LaYMn4Si4 (space group P4/mmm) was studied in r2SCAN meta-GGA, where its shear modulus of elasticity equals 69 GPa and its elastic modulus (E) equals 164 GPa. Within r²SCAN+U, rhombohedral MnTi4(PO4)6 (space group R-3) is found to have a shear modulus of elasticity of 57 GPa and an elastic modulus (E) of 148 GPa. Within r²SCAN, at 300 K with vibrations, TiNb3B8 (space group P6/mmm) is found to have a V(300 K) from r2SCAN with phonon contributions of 9.15 Å3/atom. Nb5S2 (space group I4/mmm) was studied in r²SCAN, for the best-conducting or the mean polarisation (remark: above a zero of ε1 at 3.52 eV that is too damped to count), where its energy of the lowest-lying plasmon mode for the most conducting or the mean polarization equals 22.06 eV.